DFT results

Q³ α-cristobalite SiO2(101) surface (4.9 SiOH nm⁻²), band of the symmetric C-H stretch of CH2 bonded to two C (2 modes per cell) at the reacting site after the step O-H* + SiMe3(NC4H8) → O-SiMe2(NC4H8)* + CH4, cell covering 1.6 square nanometres | r²SCAN+rVV10 (remark: such values missed their lab check in r2SCAN+rVV10; the product may have lower forms) | harmonic wavenumber of the lowest mode in the band 3049 1/cm | harmonic wavenumber of the highest mode in the band 3058 1/cm | harmonic wavenumber ν̃ probed by a surface-normal electric field 3049 1/cm | harmonic IR band position for light polarized parallel to the surface 3056 1/cm